Co2HfSi2 (I4/mmm), (100)-oriented surface, 3.7 Å film; PW91; WF 4.48 eV
Pb2Si (Imm2), (010)-oriented surface, 6.9 Å film; PBE (remark: doubtful: the cells may differ in a second way, such as a distortion that only some of them made, so their differences needn't come from the stated change); WF 3.76 eV
SnCuO2 (P4mm), freestanding sheet, 1 layer; r²SCAN+D3(BJ) (remark: doubtful); WF 5.17 eV
orthorhombic NiGe (Pnma), (001) surface, 5.7 Å film; PBEsol; WF 4.40 eV